DFT results

Crystal, System, Functional, Remark, Result
reaction Al(CH3CH(CH2)CH3)3* → Al(CH3CH(CH2)CH3)2* + CH3CH(CH2)CH3* on Al-terminated θ-CuAl2(001) precovered with 2.7 (Cp) per nm², 1.83 nm² of surface per periodic cell, rev-vdW-DF2, "the barrier may be too high, as the path starts above the reactants' lowest state; a lower path, on which other bonds change too, may exist", Al-C distance in the transition state (breaking bond) 2.54 Å; magnitude of the transition state's imaginary frequency (rigid slab) 348 cm-1; net Bader charge on the adsorbate in the transition state 0.19 e; zero-point correction to the forward barrier -0.01 eV
SiO2/Si(001) structure after nitridation, O atom (bonded to 2 Si at 1.59 to 1.71 Å with an angle of 144°; 3.0 Å from the defect's centre; 1.6 Å into the amorphous SiO2 from the interface) at a regular Si-Si bond with added N (charge -1; 1.0 Å into the Si from the interface) in a stack, r2SCAN ΔSCF on HSE06 geometries, atoms' shifts narrowly missed their lab check; one small model of the interface, core-level O 1s binding-energy shift (relative to the mean line inside the amorphous SiO2 without the defect) -1.82 eV
beta-gallium(III) oxide, "S incorporated on the O sublattice (S_{O}), at the O site with 3 Ga neighbors (average distance 1.91 Å), spin moment 0 μB in the +2 charge state and 1 μB in the +1 charge state", DD-r2SCAN, a lower electronic state was found; one charge is never the lowest (negative U); from an extrapolated curve; such values missed their lab check, "relaxation energy (charge +1, from the geometry of charge +2) 2.83 eV"
RuCp2 adsorbed on bare β-Si3N4(0001), "molecular adsorbate, areal density 0.67 nm⁻²", r2SCAN+rVV10, "not checked against measurements; partly dissociated, with a bond stretched by over 18%; the surface is metastable, as it has a lower form", adsorption energy (negative if bound) -3.33 eV